Simulation summary

formula & space group & system & method & remark & result \\
\hline
AsIn & F$\bar{4}$3m & in shear on (110) along [1-10], other stresses relaxed & r2SCAN & - & volumetric strain at a shear strain of 21% -1.3 %; volumetric strain at a shear strain of 24.5% -1.9 %; volumetric strain at a shear strain of 28% -2.6 %; volumetric strain at a shear strain of 31.5% -3.4 %; volumetric strain at a shear strain of 35% -4.3 %; volumetric strain at a shear strain of 38.5% -5.4 % \\
ZrO2 & P21/c & baddeleyite structure, axes a < b < c, β = 99°, in tension along [010], other stresses relaxed & r2SCAN & - & dilatation at 1% applied strain in tension 0.0 %; dilatation at 2.5% applied strain in tension 0.2 %; dilatation at 5% applied strain in tension 0.6 %; dilatation at 7.5% applied strain in tension 1.3 %; dilatation at 8.8% applied strain in tension 1.8 %; dilatation at 10% applied strain in tension 2.4 % \\
TiAl & P4/mmm & L10 structure, in tension along [101], other stresses relaxed & r2SCAN & run without spin, though a magnetic state lies lower at the highest stress & dilatation at 13.8% applied strain in tension 5.5 %; dilatation at 15% applied strain in tension 5.7 %; dilatation at 17.5% applied strain in tension 5.3 % \\
AlRu & Pm$\bar{3}$m & in tension along [210], other stresses relaxed & r2SCAN & - & dilatation at 1% applied strain in tension 0.4 %; dilatation at 2.5% applied strain in tension 1.1 %; dilatation at 5% applied strain in tension 2.2 %; dilatation at 7.5% applied strain in tension 3.5 %; dilatation at 10% applied strain in tension 4.7 %; dilatation at 12.5% applied strain in tension 6.0 % \\